Compound  Symmetry  System  Functional  Remark  D(E) averaged from about 0.4 eV below to about 0.4 eV above EF [states/eV per atom]
monoclinic NiB  C2/c, no. 15  gallium dopant on a boron site, 1 of 16 replaced  MS-B86bl  -  0.439
L12 TiPd3  Pm-3m, no. 221  gold dopant on a titanium site, 1 of 8 replaced  optB88-vdW  doubtful  0.446